DFT results

compound, symmetry, case, functional, remark, result
Zr2O(110) surface, "Pnnm, No. 58", -, r2SCAN, -, workfunction 3.4 eV
SnAs, "R-3m, No. 166", -, HSE06, -, calculated band-gap energy 0.3 eV
Ba2SrMoO6, "P21/c, No. 14", -, r2SCAN+U, -, elastic shear modulus 37 GPa; tensile modulus 100 GPa
HfCuSi(013) surface, "Pnma, No. 62", -, PBEsol, -, specific surface energy 2.2 J m⁻²
MnRuSn, "Cmcm, No. 63", -, r2SCAN, -, ρ 9.13 g cm⁻³; E_hull (compound itself excluded from the hull) 76 meV atom⁻¹; cohesive energy (E_coh) 4.36 eV/atom; DOS at the Fermi level 0.62 per eV per atom
AgSn2As3, "Cc, No. 9", -, "Meep, on r2SCAN+rVV10", -, contrast of the reticle's dense line/space pattern 92.5 %; mask-induced best-focus difference between two pitches 11.1 nm
RhIr2Sn3, "Amm2, No. 38", pair: Ir Rh, "a learned potential, in random cells that it relaxed and DFT didn't", -, MLFF-predicted energy of ordering for MLFF-relaxed structures not relaxed in DFT 0.0 meV atom⁻¹
Rb2BaSnTe4, "P21212, No. 18", temperature: 300, "Boltzmann equation in PET-MAD, on a structure that the potential relaxed and DFT didn't", -, "Tr(κL)/3 at room temperature (BTE, ML interatomic potential) 0.41 W/(m·K); largest principal value of the lattice thermal conductivity tensor at room temperature (machine learning interatomic potential, phonon BTE) 0.54 W/(m·K); MLIP-BTE phonon thermal conductivity at room temperature, minimised over all directions 0.25 W/(m·K); κL,max/κL,min at room temperature (MLIP, BTE) 2.16; mean phonon thermal conductivity κph at room temperature for isotopically pure material (Boltzmann transport, machine-learned force field) 0.42 W/(m·K); mean ratio of phonon linewidth to phonon frequency at room temperature from the Boltzmann equation with MLIP force constants 3.90 %"
NdAl2C2, "P-3m1, No. 164", -, "r2SCAN, for the best-conducting or the mean polarisation", above a zero of ε1 at 1.87 eV that is too damped to count, lowest plasmon energy ħω_p (highest-conductivity or averaged polarization) 17.16 eV
AgIn4Se5, "I4/m, No. 87", -, r2SCAN, -, volume 24 A^3/atom
Ruddlesden–Popper Ba3Zr2O7, -, -, r2SCAN, -, "lattice thermal conductivity along the a axis at room temperature from the Boltzmann transport equation with r2SCAN 3.71 W/(m·K); lattice contribution to the thermal conductivity along b at room temperature (Boltzmann transport, r2SCAN meta-GGA) 3.71 W/(m·K); c-axis phonon thermal conductivity κph at room temperature (Boltzmann transport equation, r²SCAN meta-GGA) 1.97 W/(m·K); cutoff MFP giving half of the total lattice thermal conductivity at room temperature by the BTE with the r2SCAN meta-GGA 3.9 nm; average lattice thermal conductivity κL at room temperature without isotope scattering (Boltzmann transport equation, r2SCAN) 3.14 W/(m·K); relative weight of four-phonon processes in the scattering of heat-conducting phonons at room temperature (r2SCAN Boltzmann transport) 21.0 %"
Ba2MgO3, "C2/c, No. 15", -, DD-RSH-CAM with spin-orbit coupling, -, calculated minimum direct energy gap less the fundamental gap with the dielectric-dependent range-separated hybrid DD-RSH-CAM 0.00 eV
NiAs-type AlP, -, -, r2SCAN with the coupling to phonons, -, "Sommerfeld coefficient γ (r2SCAN, SOC-corrected where applicable) 0.52 mJ/(mol K²)"
Sc3InO6, "Pcca, No. 54", -, r2SCAN, -, ρ 4.70 g cm⁻³; E_hull (compound itself excluded from the hull) 19 meV atom⁻¹; cohesive energy (E_coh) 6.49 eV/atom
ZnAlON, P3m1, "temperature: 300, grain: 20", HSE06, -, phonon thermal conductivity along c at room temperature from Boltzmann transport calculations with the HSE06 hybrid functional 47.18 W/(m·K)
α-As2Te3, C2/m, "temperature: 300, bands: hse06, carriers: holes, doping: 19", r2SCAN's bands fitted to HSE06's (with spin-orbit coupling), -, "band-gap energy of the bands employed, from HSE06 with spin-orbit coupling (SOC) 0.58 eV"
PdAsSe, "Pbcn, No. 60", -, HSE06, -, calculated band-gap energy 1.1 eV
orthorhombic Y2TiO5, Pnma, -, r2SCAN+rVV10, -, elastic shear modulus 72 GPa; tensile modulus 187 GPa
Al9O3N7, "R3m, No. 160", -, r2SCAN, -, magnetic moment per atom 0.0 Bohr magnetons per atom
NiAs-type PtBi(20-21) surface, -, -, r2SCAN, -, workfunction 4.4 eV
CoNiP6(010) surface, "C2/m, No. 12", non-spin-polarized, r2SCAN, -, workfunction 5.3 eV
Cs4FeWO8, "P21/m, No. 11", -, r2SCAN+U, -, ρ 4.80 g cm⁻³; E_hull (compound itself excluded from the hull) 25 meV atom⁻¹
ordered Sb2Se2.5S0.5, "R3m, No. 160", "temperature: 600, bands: hse06, carriers: holes, doping: 19", perturbation theory (r2SCAN), -, ε_inf specified in the AMSET settings 21.5
Hg2Se5, "C2, No. 5", -, r2SCAN+rVV10, -, bulk modulus B 24 GPa
Sc2Ta2C3N, R-3m, -, r2SCAN, -, ρ 9.09 g cm⁻³; E_hull (compound itself excluded from the hull) 22 meV atom⁻¹; cohesive energy (E_coh) 7.60 eV/atom; DOS at the Fermi level 0.20 per eV per atom
Tl6PbBr8, R-3, -, r2SCAN+rVV10, -, bulk modulus B 21 GPa
Ti2MoC3(10-10) surface, "P63/mmc, No. 194", -, r2SCAN, -, specific surface energy 2.7 J m⁻²
LiCuF4, "C2/m, No. 12", temperature: 300, "Boltzmann equation in PET-MAD, on a structure that the potential relaxed and DFT didn't", -, "MLIP-BTE fraction of phonon thermal conductivity arising from intermode tunneling at room temperature 6.45 %; 4ph share of the total scattering rate of heat-carrying phonons at room temperature (phonon BTE with an ML potential) 18.7 %; thermal-conductivity-weighted median phonon mean free path at room temperature from the BTE with a machine-learning interatomic potential 7.6 nm; a-axis lattice thermal conductivity at room temperature (BTE, machine-learned potential) 2.50 W/(m·K); BTE-calculated LTC along the b axis at room temperature using a machine-learning force field (MLFF) 3.97 W/(m·K); c-axis phonon thermal conductivity κph at room temperature (Boltzmann transport equation, MLFF) 3.33 W/(m·K)"
Zr(TeO3)2, "Pa-3, No. 205", -, DD-r2SCANH with spin-orbit coupling, -, "bandgap difference (lowest direct − fundamental, DD-r2SCANH) 0.00 eV"
VSe, "P63/mmc, No. 194", temperature: 300, HSE06, without scattering by spins, "κL along the highest-κL direction (BTE, HSE06, 300 K) 23.79 W/(m·K); average isotopically pure lattice thermal conductivity at room temperature (BTE, HSE06) 19.84 W/(m·K); lattice thermal conductivity κa at room temperature (Boltzmann transport, HSE06 hybrid functional) 15.99 W/(m·K); b-axis lattice thermal conductivity at room temperature (HSE06, phonon BTE) 15.99 W/(m·K); phonon thermal conductivity along c at room temperature from Boltzmann transport calculations with the HSE06 hybrid functional 23.79 W/(m·K)"
CaCoGa2Al4, "P4/mmm, No. 123", -, r2SCAN, -, volume 18 A^3/atom
cristobalite-like GeSe2, "I-42d, No. 122", "gap: HSE06, wavelength: 589, thickness: 500", "r2SCAN+rVV10 with independent particles and HSE06's gap, at 589 nm", -, index of refraction at λ = 589 nm (if hν is below the direct bandgap) 2.94; birefringence Δn at 589 nm for a photon energy below the direct gap 0.048